Simulation summary

[DFT-r2SCAN] Mg3P2 (space group #164), neutral Mg vacancy (6-fold site), 30-atom cell, Mg-rich (remark: doubtful): defect formation enthalpy ΔHf = 3.69 eV
[DFT-PBE] GaBSb2 (space group #115), neutral B self-interstitial, 64-atom cell, from the pure elements: defect formation enthalpy ΔHf = 1.98 eV
[DFT-r2SCAN] B13C2 (space group R-3m), neutral B vacancy (next to 2 C), 30-atom cell, C-rich: defect formation enthalpy ΔHf = 0.74 eV
[PET-OMat-S (machine-learned potential)] Pd2Al3 (space group #12), neutral Pd vacancy, under -1.5% of biaxial strain in the (11-20) plane, 30-atom cell, Al-rich: defect formation enthalpy ΔHf = 0.49 eV
[r²SCAN+D3(BJ)] SnPt2Se6 (space group #164), neutral Sn vacancy, 36-atom cell, from the pure elements: defect formation enthalpy ΔHf = 4.37 eV
[DFT-PBE] ordered Sb2Se0.5Te2.5 (space group #1), neutral Te vacancy (site 5 of 5), 30-atom cell, from the pure elements: defect formation enthalpy ΔHf = 1.39 eV
[SevenNet-0 (machine-learned potential)] HfZr2TiO8 (space group #35), neutral O vacancy (site 2 of 4), 24-atom cell, from the pure elements: defect formation enthalpy ΔHf = 5.48 eV
[DFT-PBEsol] Ti4CN3 (space group #65), neutral Ti vacancy (next to 1 C and 5 N), 32-atom cell, from the pure elements: defect formation enthalpy ΔHf = 4.59 eV